Simulation summary

- AlRu3Ta2 (P4/mmm): MACE-MPA-0 (machine-learned potential) elastic constant C44 105.1 GPa, Poisson's ratio (Hill average) 0.339, longitudinal speed of sound in a polycrystal 5.498 km/s, transverse speed of sound in a polycrystal 2.712 km/s, elastic Debye temperature 366.9 K
- Au8Pt (I4/mmm): MACE-MPA-0 (machine-learned potential) elastic constant C44 33.06 GPa, Poisson's ratio (Hill average) 0.421, longitudinal speed of sound in a polycrystal 3.118 km/s, transverse speed of sound in a polycrystal 1.151 km/s, elastic Debye temperature 149.1 K
- Pd2Co4Fe2Mn (P3m1): PET-OMat-S (machine-learned potential) elastic constant C44 63.78 GPa, Poisson's ratio (Hill average) 0.055
- Ag3Te2 (P-421m): PET-OMAD-S (machine-learned potential) elastic constant C44 12.07 GPa, Poisson's ratio (Hill average) 0.382, longitudinal speed of sound in a polycrystal 3.053 km/s, transverse speed of sound in a polycrystal 1.332 km/s, elastic Debye temperature 152.7 K
- TaAu5 (P-62m): PET-OMAD-S (machine-learned potential) elastic constant C44 44.07 GPa, Poisson's ratio (Hill average) 0.365, longitudinal speed of sound in a polycrystal 3.707 km/s, transverse speed of sound in a polycrystal 1.711 km/s, elastic Debye temperature 224.0 K
- BaW3Se3 (P63/m): PET-MAD-S 1.6 (machine-learned potential) elastic constant C44 34.81 GPa, highest zone-centre vibration of the computed cell 224.0 cm⁻¹, Poisson's ratio (Hill average) 0.268, longitudinal speed of sound in a polycrystal 3.115 km/s, transverse speed of sound in a polycrystal 1.753 km/s, elastic Debye temperature 204.7 K
- Co3Ti2Ge (P63/mmc): SevenNet-0 (machine-learned potential) elastic constant C44 40.96 GPa, Poisson's ratio (Hill average) 0.364, longitudinal speed of sound in a polycrystal 6.038 km/s, transverse speed of sound in a polycrystal 2.792 km/s, elastic Debye temperature 399.4 K
- SnGaCuSiO6 (R3): MACE-MPA-0 (machine-learned potential) elastic constant C44 43.58 GPa, highest zone-centre vibration of the computed cell 668.1 cm⁻¹, energy of mixing from CuGaSn2O6 and CuGaSi2O6 in the R3 structure -8.760 meV/atom, Poisson's ratio (Hill average) 0.328, longitudinal speed of sound in a polycrystal 6.602 km/s, transverse speed of sound in a polycrystal 3.340 km/s
- CdLi2SiSe4 (I-42m): DFT-PBEsol elastic constant C44 15.28 GPa, Poisson's ratio (Hill average) 0.330, longitudinal speed of sound in a polycrystal 3.714 km/s, transverse speed of sound in a polycrystal 1.872 km/s, elastic Debye temperature 218.5 K
- KBaSb (P63/mmc): PET-OMAD-S (machine-learned potential) elastic constant C44 20.61 GPa, Poisson's ratio (Hill average) 0.229, longitudinal speed of sound in a polycrystal 3.162 km/s, transverse speed of sound in a polycrystal 1.873 km/s, elastic Debye temperature 184.6 K
- SnInSrH (P3m1): PET-OMAD-S+D3(BJ) (machine-learned potential) elastic constant C44 28.43 GPa, Poisson's ratio (Hill average) 0.271, longitudinal speed of sound in a polycrystal 3.445 km/s, transverse speed of sound in a polycrystal 1.931 km/s, elastic Debye temperature 226.9 K
- Ga2Zn2Ca2Ba (R-3m): PET-MAD-S 1.6 (machine-learned potential) elastic constant C44 19.49 GPa, Poisson's ratio (Hill average) 0.244, longitudinal speed of sound in a polycrystal 3.785 km/s, transverse speed of sound in a polycrystal 2.202 km/s, elastic Debye temperature 243.0 K
- BiInPd2Zr2 (I-42d): PET-OMAD-S (machine-learned potential) elastic constant C44 50.88 GPa, highest zone-centre vibration of the computed cell 201.2 cm⁻¹, Poisson's ratio (Hill average) 0.310, longitudinal speed of sound in a polycrystal 4.370 km/s, transverse speed of sound in a polycrystal 2.291 km/s, elastic Debye temperature 274.3 K
- RuMnLaP2 (I-4m2): MACE-MPA-0 (machine-learned potential) (remark: doubtful: it relaxed to a cell whose proportions differ from the given one's by over 8%) elastic constant C44 34.96 GPa, Poisson's ratio (Hill average) 0.301, longitudinal speed of sound in a polycrystal 4.517 km/s, transverse speed of sound in a polycrystal 2.411 km/s, elastic Debye temperature 312.8 K
- CoLaBN (P4/nmm): MACE-MPA-0 (machine-learned potential) elastic constant C44 52.65 GPa, Poisson's ratio (Hill average) 0.308, longitudinal speed of sound in a polycrystal 5.599 km/s, transverse speed of sound in a polycrystal 2.948 km/s, elastic Debye temperature 420.5 K
- ZnRu4Ti5 (P4/mmm): PET-OMat-S (machine-learned potential) elastic constant C44 85.24 GPa, Poisson's ratio (Hill average) 0.279, longitudinal speed of sound in a polycrystal 6.173 km/s, transverse speed of sound in a polycrystal 3.419 km/s, elastic Debye temperature 461.7 K